First-principles data

| Crystal | Symmetry | Case | Functional | Calculated VBM–CBM gap [eV] |
|---|---|---|---|---|
| YPSe4 | P-1 | at 0.5 GPa | HSEsol | 2.02 |